{"formula": "beta-quartz GeO2", "sg": "P6222", "xc": "RPBE", "remark": "doubtful: it includes the strain energy of another functional's geometry", "structural energy difference relative to the Pccn form [meV/atom]": -0.040}